Calculated properties

| Formula | Symmetry | Case | Theory | Remark | Result |
|---|---|---|---|---|---|
| baddeleyite-type HfO2 | - | complex of substitutional tin on the hafnium site and substitutional silicon on the hafnium site, charge 0, C1 symmetry, local vibrational mode: the 2nd highest of 3 | r2SCAN | its lab check passed, but had no case like this; may lie within the host's longitudinal optical band | ²⁸Si→³⁰Si isotope shift of the harmonic frequency for the defect's Si atom -6.0 1/cm |
| diamond cubic Si | Fd-3m | interstitial C next to interstitial F, charge 0, Cs symmetry, local vibrational mode: the 3rd highest of 3, mainly a stretch of Si-F | r2SCAN | - | harmonic isotopic shift Δν relative to ¹²C on ¹³C labeling of the defect's C atom -0.9 1/cm; ²⁸Si→³⁰Si isotope shift of the harmonic frequency for one Si atom 1.65 Å from the defect's F -8.5 1/cm |
| gallium nitride (GaN) | - | complex of a nitrogen interstitial and interstitial hydrogen, charge 0, C1 symmetry, local vibrational mode: the 8th highest of 8, in a phonon gap | r2SCAN | its lab check passed, but had no case like this | harmonic frequency shift on replacing the defect's hydrogen with deuterium -7.6 1/cm; ν(H)/ν(D) (harmonic, H → D at the defect) 1.018; ν_harm(¹⁵N) − ν_harm(¹⁴N) for isotopic substitution of the defect N -1.7 1/cm; change in harmonic vibrational frequency upon ¹⁵N labeling of one ¹⁴N located 1.02 Å from the H of the defect -7.4 1/cm |
| zinc blende SiGe | - | complex of interstitial hydrogen and substitutional boron on the germanium site, an ordered alloy, charge 0, C3v symmetry, local vibrational mode: the highest of 6, an asymmetric B-H-Si stretch | r2SCAN | rough, as the stretch pulls hard on its neighbours | harmonic frequency shift on replacing the defect's hydrogen with deuterium -536.9 1/cm; ν(H)/ν(D) (harmonic, H → D at the defect) 1.401 |
| aluminum nitride (AlN) | - | complex of interstitial hydrogen and substitutional carbon on the nitrogen site, charge 0, Cs symmetry, local vibrational mode: the only one, mainly a stretch of C-H | r2SCAN | - | harmonic frequency shift on replacing the defect's hydrogen with deuterium -811.5 1/cm; ν(H)/ν(D) (harmonic, H → D at the defect) 1.360; harmonic isotopic shift Δν relative to ¹²C on ¹³C labeling of the defect's C atom -9.1 1/cm |
| hafnium zirconium oxide (HfZrO4) | Pc | complex of interstitial hydrogen and substitutional silicon on the hafnium site, polar orthorhombic phase, Hf and Zr in alternate (001) planes, charge -1, C1 symmetry, local vibrational mode: the 6th highest of 6, mainly a stretch of O-Si | r2SCAN | its lab check passed, but had no case like this | ²⁸Si→³⁰Si isotope shift of the harmonic frequency for the defect's Si atom -8.9 1/cm; Δω_harm (¹⁶O → ¹⁸O at an O site 1.66 Å from the defect Si) -25.4 1/cm |
| 4H-SiC | - | complex of interstitial nitrogen and interstitial hydrogen, 4H polytype, charge 0, Cs symmetry, local vibrational mode: the 6th highest of 8 | r2SCAN | may lie within the host's longitudinal optical band | ¹²C→¹³C isotope shift of the harmonic frequency for one C atom 1.09 Å from the defect's H -22.5 1/cm |
| beta-Ga2O3 | C2/m | complex of substitutional nitrogen on the oxygen site and substitutional carbon on the oxygen site, charge +3, at a 3-fold site of O, C1 symmetry, local vibrational mode: the highest of 2, shared by the defect's C and N | r2SCAN | its lab check passed, but had no case like this; the structure may be metastable in r2SCAN | ν_harm(¹⁵N) − ν_harm(¹⁴N) for isotopic substitution of the defect N -21.4 1/cm; harmonic isotopic shift Δν relative to ¹²C on ¹³C labeling of the defect's C atom -32.6 1/cm |
| β-Si3N4 | - | complex of interstitial hydrogen and substitutional aluminum on the silicon site, charge 0, C1 symmetry, local vibrational mode: the 2nd highest of 5, a bend or wag of H across its bond to N | r2SCAN | - | change in harmonic vibrational frequency upon ¹⁵N labeling of one ¹⁴N located 1.06 Å from the H of the defect -2.5 1/cm |
| α-quartz SiO2 | P3221 | complex of substitutional boron on the silicon site and substitutional aluminum on the silicon site, charge -1, C1 symmetry, local vibrational mode: the only one, in a phonon gap | r2SCAN | its lab check passed, but had no case like this; may lie within the host's longitudinal optical band | ¹¹B→¹⁰B isotope shift of the harmonic frequency for the defect's B atom 19.6 1/cm; vibrational isotope shift Δν in the harmonic approximation with one nearby Si changed from ²⁸Si to ³⁰Si -6.4 1/cm |
| alpha-Al2O3 | R-3c | C on Al's site, charge 0, C3 symmetry, local vibrational mode: the only one, 2-fold degenerate | r2SCAN | its lab check passed, but had no case like this | harmonic isotopic shift Δν relative to ¹²C on ¹³C labeling of the defect's C atom -29.0 1/cm |
| indium gallium zinc oxide (InGaZnO4) | P2/m | interstitial nitrogen, Ga and Zn ordered in rows, charge 0, C1 but nearly Cs symmetry, local vibrational mode: the highest of 2, mainly a stretch of O-N | r2SCAN | its lab check passed, but had no case like this | ν_harm(¹⁵N) − ν_harm(¹⁴N) for isotopic substitution of the defect N -20.1 1/cm; Δω_harm (¹⁶O → ¹⁸O at an O site 1.35 Å from the defect N) -31.2 1/cm |
| wurtzite ZnO | P63mc | interstitial O, charge 0, C1 but nearly Cs symmetry, local vibrational mode: the highest of 4, mainly a stretch of O-O | r2SCAN | its lab check passed, but had no case like this | harmonic ¹⁶O → ¹⁸O isotope shift for the defect O atom -25.7 1/cm; Δω_harm (¹⁶O → ¹⁸O, one O at 1.47 Å from the defect O) -26.5 1/cm |
| zircon-type HfSiO4 | - | complex of interstitial hydrogen and substitutional phosphorus on the silicon site, charge 0, Cs symmetry, local vibrational mode: the highest of 6, mainly a stretch of P-H | r2SCAN | rough, as the stretch pulls hard on its neighbours | harmonic frequency shift on replacing the defect's hydrogen with deuterium -744.2 1/cm; ν(H)/ν(D) (harmonic, H → D at the defect) 1.397 |
| cubic In2O3 | - | complex of an oxygen interstitial and substitutional zirconium on the indium site, charge +1, C1 symmetry, local vibrational mode: the 2nd highest of 2, an asymmetric Zr-O-In stretch | r2SCAN | its lab check passed, but had no case like this; may lie within the host's longitudinal optical band | harmonic ¹⁶O → ¹⁸O isotope shift for the defect O atom -14.4 1/cm |